## bare W(110), band of the Mo-Cl stretch of Cl bonded to Mo (one mode per cell) at the reacting site before the step MoO2Cl* → MoO2* + Cl* (earlier: MoO2Cl2 dissociates at its bond to Cl), 1.1 nm² cell
DFT (PBEsol) results
remark: such values missed their lab check in r2SCAN+rVV10; other bonds also changed, which the equation doesn't show
harmonic frequency: 380 cm⁻¹

## Na-B co-doped wurtzite ZnO with 8.33% Na and 8.33% B on the cation sites, 0 GPa, Zn₄₀Na₄B₄O₄₈ quasirandom supercell, single configuration
r²SCAN+rVV10 results
remark: not checked against measurements
lattice parameter a: 3.231 angstrom
cell parameter c: 5.114 angstrom